DFT results

TiN (Fm-3m, #225), triangular-microfaceted close-packed step (B step) between N-terminated (111) terraces, unreconstructed, one layer high, from the vicinal (332) surface with terraces 13.8 Å wide, lowest-energy edge termination in PBEsol at midway chemical potentials, whose least coordinated atom is N with 3 neighbours, with 0.67 fewer N atoms per period than the crystal and its terraces would have
functional: LDA on rescaled PBEsol geometries
remark: the same calculation in r2SCAN+rVV10 missed its lab check; the unreconstructed terrace may be unstable against steps
step formation energy per period at chemical potentials midway between the elemental limits: -756 meV
ledge energy per unit length at the centre of the chemical potential window set by the pure elements: -255.8 meV/Å
formation energy per step period at the chemical potential of elemental titanium: -2209 meV
formation energy per step period at the chemical potential of elemental nitrogen: 696 meV

LaPd5 (P6/mmm, #191), r2SCAN structure
functional: HSE06 + Boltzmann transport with a constant mean free path
remark: the same calculation in r2SCAN missed its lab check
ordinary RH at 295 K (H ∥ a, low-field limit, negative if electron-like): 1.20 ×10⁻¹⁰ m³/C
low-field ordinary Hall coefficient RH at 295 K for B ∥ c: 2.31 ×10⁻¹⁰ m³/C
ordinary RH at 295 K (low-field limit, directional average, negative if electron-like): 1.57 ×10⁻¹⁰ m³/C